Computed values

F-terminated monoclinic HfO₂(001) (7.6 bridging F/nm²), surface O atom (bonded to H and 2 Hf; 0.1 Å below the adsorbate-free surface's top heavy atom) beside reacted HBr (split into Br (on Hf) and H (on O)), coverage 0.95 × 10¹⁴ cm⁻² by r²SCAN ΔSCF on r²SCAN+rVV10 geometries (remark: its lab check passed, but had no case like this; one of several forms of this termination; the surface is metastable, as it has a lower form; other products may be lower) → O 1s core-level binding energy (CLBE, from the surface's pre-adsorption vacuum level, aligned to one measured peak) 537.84 eV, O 1s binding energy shift relative to the substrate peak 1.40 eV, initial-state component of the O 1s binding energy shift with respect to the substrate line 0.40 eV, ΔBE_final(O 1s) vs. substrate peak 1.00 eV